Calculated properties

Hf3ZrSi2Te2 (space group P3m1, #156) was studied in MACE-MPA-0 (machine-learned potential) (remark: without LO-TO splitting), where its highest-frequency Γ mode without LO–TO splitting equals 355 1/cm.
Within r2SCAN+SOC, tantalum molybdenum nitride (Ta3MoN2) (space group P3m1, #156) is found to have a density of states N(E) averaged over approximately E_F ± 0.2 eV of 0.498 states/eV per atom.
Within GGA-PBEsol, barium manganese sulfide (Ba2MnS3) (space group Pnma, #62) (on the lattice of Ba2ZnS3) is found to have a magnetization M of 0.83 μ_B/atom.
Within vdW-DF3-opt1, beryllium cadmium sulfide (BeCd4S5) (space group I-4, #82) (+2.25% biaxial strain in the (001) plane) is found to have a calculated energy band gap of 1.28 eV.
MnFe8Pt3Pd4 intermetallic (space group P4mm, #99) was studied in optB88-vdW, where its density of states N(E) averaged over approximately E_F ± 0.4 eV equals 0.880 states/eV per atom, its spin polarization near the Fermi level equals -31.78 % and its maximum local spin moment equals 3.010 Bohr magnetons.
Within r²SCAN, Rh8Au (space group I4/mmm) (-3% biaxial strain in the (001) plane, other dimensions held) is found to have a density of states N(E) averaged over approximately E_F ± 0.2 eV of 1.400 states/eV per atom and a mean in-plane stress σ_∥ (positive = tensile) of -21.12 GPa.
C5FeO5 (space group C2/c, #15) (at 6 GPa) was studied in DFT-LDA (remark: doubtful), where its reciprocal of the direction-averaged inverse hole effective mass equals 3.238 m_0.
TlHBr2 (space group I4/mcm, #140) was studied in GGA-PBEsol, where its reciprocal of the direction-averaged inverse hole effective mass equals 0.513 m_0, its Voigt–Reuss–Hill shear modulus equals 7.19 GPa, its isotropic Young's modulus in the Voigt–Reuss–Hill (VRH) scheme equals 19.08 GPa, its elastic stiffness c11 equals 31.24 GPa and its elastic stiffness c12 equals 18.98 GPa.
Ge3Si4C3 (space group R3m) was studied in PET-MAD-S 1.6 (machine-learned potential), where its V/N equals 14.6 Å³ per atom.
Within r²SCAN, PtCu intermetallic (space group C2, #5) (-2.4% biaxial strain in the (100) plane) is found to have a V/N of 13.3 Å³ per atom.
Within HSE, uranium palladium antimonide (UPdSb2) (space group P4/nmm, #129) (remark: doubtful: it includes the strain energy of another functional's geometry) is found to have an E_f of -0.84 eV atom⁻¹.
Within SevenNet-0+D3(BJ) (machine-learned potential), HfSn2SiO8 (space group Immm, #71) is found to have an E_f of -2.41 eV atom⁻¹.
Mo6MnFeAl4C4 (space group Cm) (+0.8% uniaxial strain along [010]) was studied in GGA-PBEsol, where its V/N equals 12.5 Å³ per atom.
Within DFT-LDA, Ca2TeF2 (space group P-3m1, #164) (-0.5% biaxial strain in the (11-20) plane) is found to have a m_e* of 0.53 m_0.
sodium lutetium rhodium antimonide (NaLuRhSb) (space group P4222, #93) was studied in r²SCAN, where its ρ equals 8.390 g/cm^3, its average nearest-neighbor distance equals 2.895 Å, its a-axis lattice constant equals 7.368 Å and its c equals 6.164 Å.
Within r²SCAN, KCO2H (space group Cmcm, #63) (-1% biaxial strain in the (100) plane) is found to have a median optical transition energy of 13.11 eV, an E_strain of 0.490 meV per atom and a mean in-plane stress σ_∥ (positive = tensile) of -0.332 GPa.
rubidium sodium silver oxide (RbNa2AgO2) (space group I4/mmm, #139) was studied in GGA-PBEsol, where its Voigt–Reuss–Hill shear modulus equals 11.16 GPa, its isotropic Young's modulus in the Voigt–Reuss–Hill (VRH) scheme equals 30.63 GPa, its elastic stiffness c11 equals 67.21 GPa, its elastic stiffness c12 equals 25.24 GPa and its elastic stiffness c13 equals 27.05 GPa.
Within GGA-PBEsol, Mg2P2O7 (space group P21/c, #14) is found to have an E_f of -2.65 eV atom⁻¹.
Within vdW-DF3-opt2, GaNbCN (space group P-6m2, #187) is found to have a calculated energy band gap of 0.00 eV.
WNi2Si2 (space group I4/mmm) was studied in r²SCAN, where its V/N equals 12.3 Å³ per atom.
Within r2SCAN+D3(BJ), tungsten molybdenum vanadium selenide (WMo2VSe8) (space group P3m1, #156) is found to have an elastic stiffness c44 of 15.18 GPa, a maximum local spin moment of 1.080 Bohr magnetons and a Poisson's ratio from the Hill-averaged bulk and shear moduli of 0.223.
Within SCAN+rVV10, nickel sulfide (Ni3S) (space group C2/m, #12) is found to have a density of states N(E) averaged over approximately E_F ± 0.2 eV of 0.922 states/eV per atom.
TiNb6Al intermetallic (space group Amm2, #38) was studied in MACE-MPA-0 (machine-learned potential), where its Voigt–Reuss–Hill shear modulus equals 34.78 GPa, its isotropic Young's modulus in the Voigt–Reuss–Hill (VRH) scheme equals 96.71 GPa, its Poisson's ratio from the Hill-averaged bulk and shear moduli equals 0.390, its polycrystalline longitudinal elastic wave velocity v_l equals 5.127 km/s, its isotropic aggregate V_S equals 2.174 km/s and its elastic-constant Debye temperature T_D equals 280.1 K.
Li2LaNi intermetallic (space group Cmcm, #63) (on the lattice of Mg2LaNi) was studied in r²SCAN, where its density of states N(E) averaged over approximately E_F ± 0.2 eV equals 0.782 states/eV per atom.